First-principles data

At the LDA level, Rb2MoWBr12 (space group #166) (remark: doubtful: it includes the strain energy of another functional's geometry) shows an excess enthalpy over a mechanical mixture of R-3m RbWBr6 and R-3m RbMoBr6 of -6.090 meV/atom.